Calculated properties

We ran r2SCAN on an Cd atom inserted into amorphous Si3N4 (q = 0, ensemble mean over amorphous models, lowest-energy site in each) (remark: this method missed its lab check; a learned potential made the glass; the guest binds to a flaw of the glass in some cells) and found that its distance between Cd and the closest atom is 2.22 angstrom.

When substitutional Cd on the Zn site at the Zn-core 30° Shockley partial in zinc telluride (#216) (Burgers vector 1/6⟨112⟩, line along ⟨110⟩, glide plane (111), core structure: glide set, unreconstructed, one defect per 17.3 Å of line) is calculated with r2SCAN, the dNN(Cd) at the dislocation core, q = 0 is 2.80 angstrom, the net atomic charge of Cd at the dislocation core from Löwdin population analysis, charge state 0 is 1.18 e, the core-centre distance of the minimum-energy site, charge 0 is 4.2 angstrom and the percentage excess in Voronoi volume, in the pristine core, at its preferred site in charge state 0 is 4.2 %.